Calculated properties

crystal  symmetry  case  method  remark  result
CoMo15  Pm-3m, No. 221  -  r2SCAN  -  a 6.272 angstrom
Cu3Si (tricopper silicide)  P63/mmc, No. 194  (0001) slab, 6.1 Å film  r2SCAN+D4  -  γ_surf 1.5 J m⁻²
AuBiInNi3  P3m1, No. 156  (11-20) slab, 6.6 Å film  AM05  -  E_vac − EF 4.2 eV
MnNb3S6  P6322, No. 182  Cd-on-Mn substitution, 1 in 4  r2SCAN+rVV10  doubtful: it includes the strain energy of another functional's geometry  ΔE_sub 1.2 eV
Al4AsPSb2  P3m1, No. 156  -  EV93  -  reciprocal of the direction-averaged inverse hole effective mass 0.297 m_e
Co2Zr3Ge4  C2/m  -  HSE06  doubtful: it includes the strain energy of another functional's geometry  E_form -0.6 eV/atom
ClSbSe  R-3m, No. 166  -  rVV10  -  V/N 29 Å^3/atom
Ga3NiRh2  P4/mmm, No. 123  (101) slab, 11.3 Å film  HSE06  -  electronic density of states near the Fermi level (within about 0.2 eV) 0.394 states/eV per atom
B2CoO6Sn  R-3, No. 148  Bi-on-Sn substitution, 1 in 4  optB88-vdW  -  total spin moment ms of the cell 13 μ_B; maximum atom-resolved spin moment 2.724 μ_B
As5ScY4  I4/m, No. 87  (100) slab, 9.0 Å film  r2SCAN  -  γ_surf 1.0 J m⁻²
Ti5Ir6Zn  Immm  (001) surface, 18.5 Å film  r2SCAN  -  average nearest-neighbor distance 2.615 angstrom; film thickness measured between the outermost atomic centers 17.14 angstrom; shortest interatomic contact 2.489 angstrom
AlN2SiTi4  P-6m2, No. 187  (11-20) slab, 4.4 Å film  HSE06  -  theoretical energy gap 0.0 eV
Br2ClCr  C2/m, No. 12  2D slab, 1 layer  HLE17  -  magnetization M 0.8 Bohr magnetons per atom
C3MoNTi3  R3m, No. 160  (11-20) slab, 6.0 Å film  HSE06  doubtful: it includes the strain energy of another functional's geometry  γ_surf 3.3 J m⁻²
AcHLiSb  P3m1, No. 156  neutral Ac self-interstitial, 32-atom cell  HSE06  -  theoretical widest gap in the density of states around EF 0.759 eV; theoretical highest occupied to lowest unoccupied eigenvalue gap 0.000 eV
Pd5Sn7  I4mm, No. 107  In-on-Sn substitution (site 2 of 3), 1 in 21  r2SCAN+D3(BJ)  doubtful: it includes the strain energy of another functional's geometry  ΔE_sub -0.4 eV